Simulation summary

the gas-phase reaction Ge(dmap)2 → Ge(dmap) + dmap (dmap: 1-dimethylamino-2-propoxo) was studied in PBE0-D3(BJ), where its r(Ge-O), leaving ligand, reactant geometry equals 1.870 Å, its r(Ge-N), leaving ligand, reactant geometry equals 2.388 Å, its total Mayer-Wiberg bond order to the leaving ligand equals 1.00, its atoms-in-molecules (AIM) charge on the leaving ligand in the reactant equals -0.62 e and its D_e (frozen fragment geometries) equals 427 kJ mol⁻¹.